DFT results

formula	symmetry	system	method	result
Y₂In₄O₉	Cm, No. 8	-	r2SCAN	electron effective mass 0.26 m_e
YPd₃Ga₄	P4/mmm, No. 123	-	PET-MAD-S 1.6 (machine-learned potential)	elastic constant C44 25.06 GPa; Poisson's ratio (Hill average) 0.439
Fe₄CoGa₂	R3̄m, No. 166	Mn(Fe) (next to 3 Co, 7 Fe and 4 Ga), 1 in 16	r2SCAN	substitution energy -0.14 eV
In₃Au	Fm3̄m, No. 225	-	PET-OMAD-S (machine-learned potential)	highest zone-centre vibration of the computed cell 104.2 cm⁻¹